Crystal & Space group & Case & Method & Strain averaged over the two transverse directions [%] \\
\hline
Na$_{2}$PdC$_{2}$ & P-3m1 & -1.2% uniaxial deformation along [0001] & HSE06 hybrid DFT & 0.240 \\
La$_{3}$LuO$_{6}$ & P3m1 & +1.2% uniaxial deformation along [0001] & r2SCAN meta-GGA & -0.296 \\
RbNaTeCl$_{6}$ & P312 & -2.4% uniaxial deformation along [1-100] & r2SCAN meta-GGA & 1.027 \\
ScAl2CNO & R-3m & -1.5% uniaxial strain along [11-20] & r2SCAN meta-GGA & 0.346 \\
Al4P3Sb & R3m & -1.2% uniaxial strain along [0001] & r2SCAN meta-GGA & 0.248 \\
AlBP2 & P3m1 & +0.5% uniaxial strain along [1-100] & r2SCAN meta-GGA & -0.087 \\
potassium hexafluoroarsenate(V) & R-3 & +3% uniaxial deformation along [0001] & r2SCAN meta-GGA & -0.598 \\
silicon ditelluride & I-42d & +0.8% uniaxial deformation along [001] & r2SCAN meta-GGA & -0.393 \\
15R-zinc monosulfide & - & -1.5% uniaxial deformation along [1-100] & r2SCAN meta-GGA & 0.438 \\
Ag$_{2}$CuSiTe$_{4}$ & I-42m & +1% uniaxial deformation along [001] & r2SCAN meta-GGA & -0.436 \\
Pt5GaP & P4/mmm & -1.5% uniaxial strain along [110] & r2SCAN meta-GGA & 0.432 \\
TeSeO$_{6}$ & R-3 & +2.4% uniaxial deformation along [0001] & r2SCAN meta-GGA & -0.876 \\